reduced-density amorphous InGaZnO4 (ρ = 5.53 g cm⁻³), O atom (neighbours Zn at 1.85 Å (which has 3 O), Ga at 1.91 Å (4 O), In at 2.21 Å (6 O), In at 2.41 Å (6 O); 2.69 Å from the defect) at interstitial H (charge 0; as H on metal; nearest metals Zn at 1.8 Å, Zn at 1.8 Å, Zn at 2.8 Å, Ga at 3.1 Å and Ga at 3.1 Å) | LAK on r²SCAN geometries (remark: a learned potential made the glass; the structure isn't a minimum in HSE06; this form is never the stable one in HSE06) | isotropic hyperfine interaction constant of the ¹⁷O nucleus -17.5 MHz | principal ¹⁷O HFCC (smallest in magnitude) -7.2 MHz | principal ¹⁷O hyperfine coupling constant of intermediate magnitude -7.2 MHz | largest-magnitude principal value of the ¹⁷O hyperfine tensor -38.1 MHz